Ir(cyclo[CCHCHCHCH])(cod) adsorbed on Ir(100), cod: 1,5-cyclooctadiene | rev-vdW-DF2 (remark: this method missed its lab check; an adsorbate's ring lies on the surface, and has nearly left its metal) | formation energy (against Ir(s), CH4(g) and H2(g)) 9.53 eV
cyclo[CH(O)CH2CH2CHCHCH2CH2CH](ads) on Rh(100) | r²SCAN+rVV10//rev-vdW-DF2 (remark: the same calculation in rev-vdW-DF2 missed its lab check) | formation energy (against H2O(g), CH4(g) and H2(g)) 6.84 eV